Simulation summary

| Formula | Symmetry | Case | Functional | Remark | Result |
|---|---|---|---|---|---|
| Chevrel phase Mo6CaS8 | - | -1.6% uniaxial strain along [0001] | revTPSS | doubtful | N(E) within ~0.4 eV of EF 0.452 states/eV per atom |
| orthorhombic PZT 50/50 | Pmm2, no. 25 | - | PBEsol | - | computed band-gap energy 2.26 eV |
| trigonal ordered ZnS0.5Te0.5 | P3m1, no. 156 | P3m1 order with 12% unlike pairs | PET-MAD-S 1.6 (machine-learned potential) | - | atomic volume 23.9 Å³ per atom |
| hexagonal BaSrMn2O6 | P-6m2, no. 187 | - | PBEsol | - | ΔEf -2.33 eV atom⁻¹ |